DFT results

r²SCAN predicts that a Ga atom (bonded to 5 O; 3.99 Å from the defect) at an O vacancy holding two H (charge 0; as two H on metals; the missing O was bonded to 2 Ga and 1 Zn; nearest metals Ga at 1.7 Å, Ga at 1.9 Å, Zn at 2.0 Å, Ga at 3.0 Å and Ga at 3.2 Å) in amorphous Ga-Zn oxide (Ga:Zn = 5:1) (remark: not checked against measurements; a learned potential made the glass; with the core hole its sign may differ) has an initial-state contribution to the Ga 1s binding energy shift from the average over Ga atoms in the defect-free film of 0.27 eV and a Ga 1s binding energy shift without final-state effects, relative to the same atom in the absence of the defect of 0.18 eV. r²SCAN on HSE06 geometries gives a substitutional rhenium impurity at the magnesium site (ReMg) in periclase (magnesium oxide) (charge +2, spin 3/2, about Oh symmetry, nucleus: Re with 6 O at 2.04 Å, part of the defect and with the most spin) (remark: transition-metal guests' couplings missed their lab check; the orbital term is left out, and may be large) an anisotropic ¹⁸⁷Re hyperfine constant b (A∥ = a + 2b) of 0.00 MHz. optB86b-vdW predicts that a 5-layer stack of BN in Ab Bc Cb Ba Ab stacking (sites lettered from the bottom, anions in capitals) (remark: not checked against measurements; this method probably binds layers somewhat too strongly) has a binding energy per interface between layers of 25.43 meV/Å^2. rev-vdW-DF2 predicts that the surface reaction Mo(NH)F(ads) + H(ads) → Mo(NH)(ads) + HF(ads) on Mo/N-terminated β-Mo$_{2}$N(001) has a molybdenum-fluorine distance in the activated complex (bond being broken) of 3.16 angstrom, a magnitude of the imaginary frequency at the transition state in the rigid-slab approximation of 93 1/cm, a net Bader charge of the adsorbate at the transition state of -0.46 e and a ΔZPE‡ (forward) of 0.07 eV. LAK on r²SCAN geometries predicts that β-Ga$_{2}$O$_{3}$ (C2/m) with 4.17% Se occupancy of the Ga sublattice (N_Se = 1.6×10²¹ cm⁻³) (periodic array of neutral dopants, site beside 4 O, at the undoped r2SCAN lattice, site symmetry m, no spin-orbit coupling) (remark: not checked against measurements; another form is close in energy, and other methods may prefer it) has a calculated average energy of the spin-minority Se p gap state, referenced to the valence-band maximum of 3.38 eV, a calculated bottom of the minority-spin Se p level in the gap above the valence band edge of 3.34 eV, a calculated top of the minority-spin Se p level in the gap above the valence band edge of 3.41 eV, a minority-spin in-gap Se p level occupation of 0.0 % and an on-site Se contribution to the minority-channel Se p state in the forbidden gap of 55 %. HSE06-D3(BJ) on r²SCAN+rVV10 geometries predicts that PtSSe over ZrS$_{2}$ (S, Pt and Se planes from the bottom up) under AbC AcB-to-AbC BaC sliding (sites lettered from the bottom, anions in capitals, strained to a common lattice) (remark: not checked against measurements) has a change in the electrostatic potential step (top vacuum minus bottom vacuum) of -99.4 mV and a switchable P_2D (half the absolute change in vertical dipole per area) of 0.440 pC/m. HSE06 on r²SCAN+rVV10 geometries predicts that a Pca2_1 HfO$_{2}$ (010) slab in vacuum (6 cation layers) (polar axis c, with 2 × (O replaced by NH) on each face per 26 Å² cell) (remark: not checked against measurements; sensitive to the arrangement of H) has an absolute vacuum-level difference between the two surfaces of 0.02 eV. r²SCAN predicts that a Ga atom (bonded to 4 O; 2.38 Å from the defect) at an O vacancy (charge +2; the missing O was bonded to 3 Ga; nearest metals Ga at 1.4 Å, Ga at 2.2 Å, Ga at 2.4 Å, Ga at 3.4 Å and Ga at 3.5 Å) in amorphous ternary oxide containing indium and gallium in a mole ratio of 1 to 5 (remark: not checked against measurements; a learned potential made the glass; the structure isn't a minimum in HSE06; includes a lasting rearrangement of the glass; without the cell's charged background, about 0.2 eV higher per unit of positive charge; with the core hole its sign may differ) has an initial-state contribution to the Ga 1s binding energy shift from the average over Ga atoms in the defect-free film of 0.10 eV and a Ga 1s binding energy shift without final-state effects, relative to the same atom in the absence of the defect of 0.36 eV. HSE06 on r²SCAN geometries gives an O atom (bonded to 3 In; 3.24 Å from the defect) at an O vacancy (charge +2; the missing O was bonded to 4 In; nearest metals In at 2.5 Å, In at 2.5 Å, In at 2.5 Å, In at 2.7 Å and In at 3.5 Å) in amorphous In2O3 (remark: such values missed their lab check; a learned potential made the glass) a ¹⁷O quadrupolar coupling constant C_Q of 5.57 MHz. r²SCAN+rVV10 on rev-vdW-DF2 geometries predicts that an ordered monolayer of the carboxylic acid C13H26O2 (R-COOH → RCOO* + ½ H2, R = dodecyl) on bare θ-TaN(0001), ending in Ta (3.84 molecules per nm², 2 per cell) (remark: not checked against measurements) has a work function of the surface without the monolayer of 5.24 eV. HSE06 on r²SCAN geometries predicts that an O atom (bonded to 1 Ga and 2 Zn; 1.90 Å from the defect) at interstitial H (charge +1; as a hydroxyl; nearest metals Zn at 2.4 Å, Zn at 2.5 Å, Zn at 2.6 Å, Zn at 2.6 Å and Ga at 2.8 Å) in amorphous ternary oxide containing gallium and zinc in a mole ratio of 1 to 5 (remark: such values missed their lab check; a learned potential made the glass) has a ¹⁷O quadrupolar coupling constant C_Q of 5.19 MHz. LC-ωPBE-D3(BJ)/SMD//B3LYP-D4 predicts that the aqueous cleavage of the Si-Si bond of SiH2(SiH3)-SiH3 (a cluster model of silicon) by water (2 further explicit waters, in pure water, direct path with no adduct) (remark: this method missed its lab check) has a Gibbs free energy barrier at 25 °C (largest rise from the reactants or any preceding minimum) of 163.8 kJ mol⁻¹ and a base-10 logarithm of the per-bond Eyring rate (s⁻¹) in neat water at 25 °C of -15.9. optB88-vdW//rev-vdW-DF2 gives NH$_{2}$ on O/Ru(0001) at an O precoverage of 13.8 atoms/nm² (1.02 nm² cell) (remark: the same calculation in rev-vdW-DF2 missed its lab check on clean surfaces; the layer rearranges into a higher form than its reference, and a lower one may exist) a formation energy relative to NH$_{3}$(g) and H$_{2}$(g) of 0.40 eV and an E$_{ads}$ − E$_{ads}$(clean surface), positive if weaker of 1.13 eV. RPBE on r²SCAN geometries predicts that interstitial Ag in NbC (Fm-3m) (remark: not checked against measurements; the ideal crystal is unstable in this method; it pushes an atom of C off its site) has a solution energy of Ag relative to bulk Ag of 8.62 eV. r²SCAN ΔSCF on r²SCAN+rVV10 geometries gives an N atom (bonded to 2 C and Hf, and to Cu of the surface; one of 3 alike) of intact adsorbed HfCp(NMe2)3 on bare Cu(111) (coverage 0.67 per nm²) (remark: not checked against measurements) a core-level N 1s binding-energy shift (relative to N bonded to 2 C and Hf in gaseous HfCp(NMe2)3, a mean over 3 such atoms, after adding the adsorbate-free surface's work function) of 0.52 eV, an initial-state part of the N 1s shift (relative to N bonded to 2 C and Hf in gaseous HfCp(NMe2)3, a mean over 3 such atoms, after adding the adsorbate-free surface's work function) of 2.71 eV and a final-state (screening) part of the N 1s shift (relative to N bonded to 2 C and Hf in gaseous HfCp(NMe2)3, a mean over 3 such atoms, after adding the adsorbate-free surface's work function) of -2.19 eV. r²SCAN+rVV10 on rescaled rev-vdW-DF2 geometries gives hydrogen incorporated at one Al lattice site 5.4 Å beneath the Al$_{3}$Ti(110) surface (Al-terminated) (H sits at the side of the vacancy, whose formation is included) (remark: the same calculation in rev-vdW-DF2 missed its lab check on pure metals) a substitutional formation energy of H on the Al site relative to ½ H$_{2}$(g) and bulk Al of 2.32 eV. ωB97M-V/SMD//B3LYP-D4 predicts that Si–N bond cleavage in water of the SiON model cluster Si(OSiH$_{3}$)(NH$_{2}$)$_{2}$–NHSiH$_{3}$ by HF$_{2}$⁻ accompanied by NH$_{4}$⁺ (3 further explicit waters, etchant at 1 mol/L, its parts already together, associative path) (remark: this method missed its lab check; probably overstates the barrier, as another protonated group would leave first; another path, with a much lower barrier, may be taken instead; ωB97M-V's Si-N barriers are far below those from measured etch rates) has a gas-phase electronic contribution to ΔG‡ at 25 °C of 7.4 kJ mol⁻¹, a continuum solvation contribution to ΔG‡ at 25 °C of 54.1 kJ mol⁻¹, a ZPE correction to the activation free energy at 25 °C of -8.4 kJ mol⁻¹, a ΔH‡_thermal (25 °C, excl. ZPE) of 0.0 kJ mol⁻¹ and an entropy correction (-TΔS) to the Gibbs activation energy at 25 °C of -0.2 kJ mol⁻¹. RPBE//rev-vdW-DF2 predicts that the reaction SiH(CH3)3* → SiH(CH3)2* + CH3* on Mo(110) precovered with 10.7 Si per nm² (1.12 nm² cell) has an energy of the activated complex relative to the reactant in the gas phase of 1.79 eV. RPBE//r²SCAN+rVV10 predicts that the reaction Cl(g) → Cl(surface) on Cl-covered Ir(100) at a coverage of 13.6 Cl atoms/nm², starting from the clean surface (1.18 nm² cell) (remark: r2SCAN+rVV10 missed its lab check; a rebuilt layer, which a real surface needn't reach) has an avg. reaction energy, zero to current coverage of -2.21 eV. PBE0-D3(BJ) on r²SCAN+rVV10 geometries predicts that the reaction Si-O + HBr → Si-Br + H-O of one molecule with one Si-O bond in vitreous HfSiO$_{4}$ (at one 1.63 Å bond picked as typical, with the attacked Si bonded to 4 O, and the leaving O to 1 Si and 1 Hf at an angle of 137° to the bond) (remark: the same calculation in r2SCAN+rVV10 missed its lab check on reaction energies; a learned potential made the glass; other bonds change too; the search is unsure in glasses with a metal; the molecule splits at another bond first) has a product-state energy with the free molecule plus empty glass as the zero of energy (negative = more stable) of 0.72 eV. HSE predicts that a substitutional gold impurity at the indium site (AuIn) in cubic indium phosphide (F$\bar{4}$3m) (in its lowest form at each charge) has a P$_{min}$ (q = -1, E$_{F}$ at VBM), lowest principal value of the elastic dipole tensor P$_{ij}$ (P > 0 for expansion) of -6.8 eV, a P$_{2}$ (principal elastic dipole components ordered P$_{1}$ ≤ P$_{2}$ ≤ P$_{3}$, positive = expansive), q = -1, E$_{F}$ = E$_{VBM}$ of -1.8 eV and a P$_{max}$(q = -1, E$_{F}$ = E$_{VBM}$), largest eigenvalue of the elastic dipole tensor (positive = expansion) of -1.8 eV. transition-state theory on r²SCAN+rVV10 predicts that the reaction Zn-O + H2 → Zn-H + H-O of one molecule with one Zn-O bond in amorphous ZnSnO3 (at one 2.06 Å bond picked as typical, with the attacked Zn bonded to 5 O, and the leaving O to 2 Sn and 2 Zn at angles of 104°, 109° and 110° to the bond) (remark: not checked against measurements; a learned potential made the glass; the search is unsure in glasses with a metal; reducing the cations instead may be far more favourable; the attacked bond doesn't fully break; a higher saddle may lie on the way; no tunnelling or back reaction) has a log10(k/s⁻¹) at 400 °C, with the molecule already next to the bond of 7.0, a log10(r/s⁻¹) for the per-bond rate r at 400 °C and an equilibrium gas pressure of 1 bar of -5.7, a log10(k/s⁻¹) at 900 °C, with the molecule already next to the bond of 9.3 and a log10(r/s⁻¹) for the per-bond rate r at 900 °C and an equilibrium gas pressure of 1 bar of -0.5. r²SCAN+rVV10 gives a surface Al atom (bonded to 6 Al, and to Pt of the adsorbate; 0.7 Å above the adsorbate-free surface's top heavy atom) beside the adsorbed product of the step Pt(MeCp)Me3 → Pt(MeCp)Me2* + Me* on bare Al(111) (coverage 0.91 per nm²) (remark: the product may have lower forms) a minimum Al–Al bond length of 2.89 angstrom, a largest bond length d(Al–Al) of 2.92 angstrom and a surface–adsorbate Al–Pt bond length of 2.44 angstrom. RPBE ΔSCF on r²SCAN+rVV10 geometries predicts that a C atom (bonded to 3 H and N, and to W of the surface) of intact adsorbed Ta(NMe2)5 on bare W(110) (coverage 0.88 per nm²) (remark: not checked against measurements; partly dissociated, with a bond stretched by over 18%; at best metastable, as a reacted form is lower) has a C 1s BE shift (adsorbate-free surface WF added, ref. C bonded to 3 H and N in PDMAT gas) of -0.63 eV.